Simulation summary

| formula | symmetry | system | functional | remark | result |
|---|---|---|---|---|---|
| rhombohedral Zn2Ga2O5 | R3m, No. 160 | - | r2SCAN | - | electronic dielectric constant 4.07; lowest zone-center optical phonon frequency 65 cm⁻¹; ω_max(Γ) with LO–TO splitting 731 cm⁻¹ |
| orthorhombic PdCu24Al7 | Imm2, No. 44 | Pd at infinite dilution | r2SCAN | with the Pd on Cu | impurity solution enthalpy -0.85 eV; dopant ΔH_sol at saturation 0.35 eV; dopant relaxation volume 3.8 Å³; solute-vacancy binding energy 0.11 eV |
| (102)-oriented tetragonal Nb5Ge3 surface | I4/mcm, No. 140 | - | r2SCAN+rVV10 | - | surface energy 2.55 J/m² |
| γ-Nb4N3 | - | W at infinite dilution | r2SCAN | - | W solution energy E_sol 1.00 eV; enthalpy of dissolution per W atom at saturation 1.00 eV; ΔV per W atom -2.1 Å³ |
| rhombohedral YAg3Te3 | R-3, No. 148 | - | the study of doping limits (r2SCAN+rVV10, against HSE06's band edges) | - | p-type doping limit relative to the valence band maximum -0.04 eV; depth of the n-type pinning level below the bottom of the conduction band 1.08 eV |
| tetragonal Ta2Nb2Pd | I4/mmm, No. 139 | - | r2SCAN | - | formation energy from the elements -0.08 eV/atom |
| tetragonal Co8Ga | I4/mmm, No. 139 | - | r2SCAN | - | density 8.99 g cm⁻³; energy above the lowest-energy combination of other phases 23 meV/atom; E_coh 4.54 eV/atom; total DOS at the Fermi energy 0.59 per eV per atom |
| red ZnP2 | - | point defect C_i | the study of a defect in DD-RSH-CAM (with r2SCAN's lattice and size correction) | - | E_C − E_D (DD-RSH-CAM) 1.38 eV; defect acceptor ionization energy E_A − E_V from DD-RSH-CAM 1.81 eV; deepest defect level from the nearest band edge (DD-RSH-CAM) 0.80 eV |
| NaCaMnO4 | Cmcm | - | r2SCAN+U | - | bulk modulus 80 GPa |
| trigonal Cu18MgSc17O36 | P-3m1, No. 164 | - | r2SCANh | - | maximum atomic magnetic moment μ_max 0.09 μ_B; magnetic polarization J 0.01 T |
| ZrCoGa | P-62m | - | r2SCAN | - | atomic volume 15.5 Å3/atom |
| hexagonal InAlS3 | P6_1, No. 169 | - | HSE06 | - | calculated smallest direct band-gap energy E_g,dir 3.57 eV |
| (100)-oriented monoclinic Ag2CdSiTe2S2 surface | C2, No. 5 | - | r2SCAN+rVV10 | - | electron affinity χ from a semilocal functional 3.88 eV; ionisation energy I at the semilocal level 4.98 eV |
| orthorhombic Pb27CrSn8Te36 | Amm2, No. 38 | - | r2SCAN+rVV10 | - | density 7.71 g cm⁻³; energy above the lowest-energy combination of other phases 17 meV/atom; E_coh 3.28 eV/atom |
| pyrochlore Ca2Ta2O7 | - | ion: Cu, by: interstitial, directions: 1 | a learned potential (on structures that it relaxed and DFT didn't) | - | copper interstitial migration energy along the most favorable pathway (machine-learning potential) 1.971 eV |
| trigonal Bi2Ge2S5 | P-3m1, No. 164 | - | r2SCAN | - | net spin moment 0.00 Bohr magnetons per atom |